formula & case & functional & remark & electron work function [eV] \\
\hline
gallium antimonide & (100)-oriented film, thickness ~11 Å, Bi replacing the outermost Sb atoms & vdW-DF-cx & - & 3.8 \\
ordered W₀.₅Mo₀.₅Se₂ & P on the Se site (PSe) (next to 2 Mo and 1 W) in a sheet, 1 out of 24 & DFT-PBEsol & doubtful & 5.4 \\